Calculated properties

SnPt<sub>2</sub>Zn<sub>2</sub>O<sub>8</sub> (space group #96)
functional: r2SCAN
atomic volume: 12 Å³ per atom

TaHfN<sub>2</sub> (space group #57)
functional: linear response in r²SCAN
EPC constant λ: 0.45

CaGa2Ge2As2 (space group R-3m)
functional: DD-RSH-CAM with spin-orbit coupling
calculated lowest direct band-to-band transition energy minus band gap in DD-RSH-CAM: 0.15 eV

ordered W<sub>0.5</sub>Mo<sub>0.5</sub>O<sub>2</sub> (space group #109), temperature: 300
functional: r²SCAN+U
Γ<sub>4ph</sub>/Γ<sub>total</sub> of heat-carrying phonons at 300 K (r2SCAN+U, BTE): 2.5 %
MFP above which phonons contribute half of κ<sub>L</sub> at 300 K from the Boltzmann transport equation with r²SCAN+U: 139.8 nm
Δκ<sub>lat</sub>/κ<sub>lat</sub> on full isotopic enrichment of every element (r2SCAN+U, 300 K): 2.4 %

Pb<sub>2</sub>RbCs<sub>3</sub>Si<sub>2</sub> (space group #112)
functional: HSE06
net magnetization: 0.0 μB per atom

Li<sub>3</sub>SeF (space group #221)
functional: HSE06
net magnetization: 0.0 μB per atom

ScMn<sub>3</sub>O<sub>6</sub> (space group #206), gap: own, wavelength: 193, period: 100, width: 30, height: 150
functional: r²SCAN, with independent particles
film RI at 193 nm: 2.05
k<sub>film</sub>(193 nm): 1.19

Nb<sub>4</sub>Sc<sub>4</sub>C<sub>3</sub>N<sub>5</sub> (space group #166)
functional: r2SCAN
formation energy from the elements: -1.5 eV per atom

Zn<sub>2</sub>GeSiN<sub>4</sub>(102) surface (space group #82)
functional: r2SCAN
surface energy: 2.2 J m-2

Cs2K4Pd3C6 (space group C2221)
functional: Slack's formula on r²SCAN's elastic constants
Slack-model lattice thermal conductivity κ<sub>L</sub> at 300 K: 0.2 W m-1 K-1

IrMo<sub>6</sub>Ge (space group #200)
functional: r²SCAN with the coupling to phonons
Sommerfeld constant γ from r2SCAN: 9.76 mJ/(mol K²)

Ga<sub>2</sub>La<sub>2</sub>PbBaO<sub>8</sub> (space group #4)
functional: r2SCAN
B<sub>0</sub>: 96 GPa

RhNbTa<sub>2</sub> (space group #225)
functional: r2SCAN
B<sub>0</sub>: 226 GPa

NOF(111) surface (space group #62)
functional: r²SCAN+rVV10
surface energy: 0.2 J m-2

Rb<sub>2</sub>Cs<sub>2</sub>Te<sub>3</sub>S<sub>3</sub>(-111) surface (space group #1)
functional: r²SCAN+rVV10
surface energy: 0.3 J m-2

Ga<sub>4</sub>As<sub>4</sub>H<sub>4</sub>IBr<sub>3</sub> (space group #6)
functional: r²SCAN+rVV10 with independent particles and HSE06's gap, at long wavelengths
zero-frequency birefringence at the independent-particle level: 0.243
static refractive index in the independent-particle approximation: 2.40